With r²SCAN, we obtain for KH2PO3Te (#8) (ε_[010] = -1.2%, uniaxial) (remark: doubtful) a hole mass (harmonic mean over directions) of 1.867 m_e.
With PET-OMat-S (machine-learned potential), we obtain for Mn2Co2N (#65) a lowest optical phonon at the zone centre (negative if imaginary) of 105.2 cm⁻¹.